At the PBE0-D3(BJ)//ωB97X-D3(BJ) level, gaseous Sn(OH)(dmap) (name: (1-dimethylamino-2-propoxo)(hydroxo)tin) (remark: not checked against measurements; the ion is at best metastable) shows a vertical detachment energy of the isomerized anion of 1.15 eV. According to B2GP-PLYP-D3(BJ)//ωB97X-D3(BJ), gaseous GaMe3(OH2) (name: aquatrimethylgallium) (remark: not checked against measurements; the ion is at best metastable) has a VDE of the anionic complex of weakly interacting fragments of 1.06 eV. At the ωB97M-V//ωB97X-D3(BJ) level, gaseous TaCl2(OEt) (name: dichloro(ethoxo)tantalum) (remark: not checked against measurements) shows a vertical electron detachment energy of the anion of 1.13 eV. At the PBE0-D3(BJ)//ωB97X-D3(BJ) level, gaseous MoCpCl(CO)2 (name: dicarbonylchloro(cyclopentadienyl)molybdenum) (remark: not checked against measurements) shows a vertical electron detachment energy of the anion of 2.42 eV. At the r2SCAN-D4//ωB97X-D3(BJ) level, gaseous ReH3 (name: rhenium trihydride) (remark: not checked against measurements; the ion may have a lower form) shows a vertical electron detachment energy of the anion of 1.18 eV. At the ωB97M-V//ωB97X-D3(BJ) level, gaseous Fe(C6H6) (name: (benzene)iron) (remark: not checked against measurements; a ground state's spin is unsure; spin-contaminated) shows a vertical electron detachment energy of the anion of 0.24 eV. According to ωB97M-V//ωB97X-D3(BJ), gaseous SiMe3I (name: iodotrimethylsilane) (remark: not checked against measurements; spin-contaminated; the ion is at best metastable) has a VDE of the anionic complex of weakly interacting fragments of 3.25 eV. According to CCSD(T)//ωB97X-D3(BJ), gaseous HfF4(NH3) (name: amminetetrafluorohafnium) (remark: not checked against measurements; the ion is at best metastable) has a VDE of the anionic complex of weakly interacting fragments of 2.32 eV. At the PBE0-D3(BJ)//ωB97X-D3(BJ) level, gaseous Mo(CO)(PF3) (name: carbonyl(trifluorophosphine)molybdenum) (remark: not checked against measurements) shows a vertical electron detachment energy of the anion of 1.76 eV. At the ωB97M-V//ωB97X-D3(BJ) level, gaseous CuCp(NMe3) (name: (cyclopentadienyl)(trimethylamine)copper) (remark: not checked against measurements; the ion is at best metastable) shows a VDE of the anionic complex of weakly interacting fragments of 1.30 eV. According to PBE0-D3(BJ)//ωB97X-D3(BJ), gaseous WF3Cl (name: chlorotrifluorotungsten) (remark: not checked against measurements) has a vertical electron detachment energy of the anion of 2.61 eV. According to ωB97M-V//ωB97X-D3(BJ), gaseous Me2SO2 (name: dimethyl sulfone) (remark: not checked against measurements; the ion is at best metastable) has a VDE of the anionic complex of weakly interacting fragments of 2.91 eV. According to PBE0-D3(BJ)//ωB97X-D3(BJ), gaseous SiH2FCl (name: chlorofluorosilane) (remark: not checked against measurements; the ion is at best metastable) has a vertical electron detachment energy of the anion of 2.33 eV. According to r2SCAN-D4//ωB97X-D3(BJ), gaseous ZnEt2(NCMe) (name: (acetonitrile)diethylzinc) (remark: not checked against measurements; the ion is at best metastable) has a vertical electron detachment energy of the anion of 1.52 eV. According to B2GP-PLYP-D3(BJ)//ωB97X-D3(BJ), gaseous IrOBr4 (name: tetrabromooxoiridium) (remark: not checked against measurements; spin-contaminated) has a vertical electron detachment energy of the anion of 4.95 eV. According to PBE0-D3(BJ)//ωB97X-D3(BJ), gaseous IrOCl3 (name: trichlorooxoiridium) (remark: not checked against measurements; a ground state's spin is unsure; lacks the spin-orbit correction) has a vertical electron detachment energy of the anion of 4.52 eV.